We ran r²SCAN on tetragonal ScYCa2 (No. 99) and found that its reflectance (450 nm) is 50 %, its reflectance (550 nm) is 64 %, its reflectance (633 nm) is 67 % and its reflectance (650 nm) is 66 %. We ran r²SCAN on Nb3Ir2Pt (P4/mmm) and found that its reflectance (450 nm) is 58 %, its reflectance (550 nm) is 58 %, its reflectance (633 nm) is 57 % and its reflectance (650 nm) is 57 %. When cubic Ga2Cu (No. 225) is calculated with r²SCAN, the reflectance (450 nm) is 81 %, the reflectance (550 nm) is 67 %, the reflectance (633 nm) is 51 % and the reflectance (650 nm) is 54 %. When BaB6 (Pm-3m) is calculated with r²SCAN, the reflectance (450 nm) is 31 %, the reflectance (550 nm) is 31 %, the reflectance (633 nm) is 32 % and the reflectance (650 nm) is 32 %. We ran r²SCAN on tetragonal Zn5AgZr4 (No. 123) and found that its reflectance (450 nm) is 52 %, its reflectance (550 nm) is 57 %, its reflectance (633 nm) is 55 % and its reflectance (650 nm) is 55 %. When orthorhombic Ba3Si5 (No. 63) is calculated with r²SCAN, the reflectance (450 nm) is 36 %, the reflectance (550 nm) is 36 %, the reflectance (633 nm) is 33 % and the reflectance (650 nm) is 33 %. We ran r²SCAN on tetragonal Co8Nb (No. 139) and found that its reflectance (450 nm) is 61 %, its reflectance (550 nm) is 61 %, its reflectance (633 nm) is 60 % and its reflectance (650 nm) is 60 %. When tetragonal CoYB (No. 129) is calculated with r2SCAN+rVV10, the reflectance (450 nm) is 45 %, the reflectance (550 nm) is 47 %, the reflectance (633 nm) is 48 % and the reflectance (650 nm) is 49 %.